Simulation summary

Task: estimate the r²SCAN+U result for gillardite (Cu3Ni(OH)6Cl2) (remark: without LO-TO splitting).
Answer: top optical phonon 3490 cm-1

Task: estimate the r²SCAN+rVV10 result for C6H6CuN5 [Pmmn] (remark: without LO-TO splitting).
Answer: top optical phonon 3107 cm-1

Q: What does r²SCAN give for K2PbO3 [Cmc21] (remark: without LO-TO splitting)?
A: The top optical phonon is 594 cm-1.

Q: What does r²SCAN give for Na5UO6 [C2/m] (remark: without LO-TO splitting)?
A: The top optical phonon is 655 cm-1.

Task: estimate the r²SCAN result for Ca4HoO(BO3)3 [Cm] (remark: without LO-TO splitting).
Answer: top optical phonon 1358 cm-1

Task: estimate the r²SCAN+rVV10 result for γ-Hf(H2PO4)(PO4)·2H2O (remark: without LO-TO splitting).
Answer: top optical phonon 3617 cm-1

Q: What does r²SCAN give for BiMg2IrO8 [Cmmm] (remark: without LO-TO splitting)?
A: The top optical phonon is 777 cm-1.

Task: estimate the r²SCAN+U result for Ba2VO4 [Pnma] (remark: has imaginary modes; without LO-TO splitting).
Answer: top optical phonon 777 cm-1